DFT results

| Formula | Case | Functional | Remark | Co 2p3/2 core-level binding energy relative to EF (calibrated against one experimental peak) [eV] |
|---|---|---|---|---|
| bare Co(0001) | surface Co atom (bonded to 9 Co, and to O and C of the adsorbate; level with the adsorbate-free surface's top heavy atom; one of 2 alike) beside the adsorbed product of the step Mo(CO)6 → Mo(CO)5* + CO*, coverage 1.19 per nm² | r²SCAN ΔSCF on r²SCAN+rVV10 geometries | its lab check passed, but had no case like this; its calibration, in a metal, may not carry over; the product may have lower forms; about the mean of a spin-split line | 778.38 |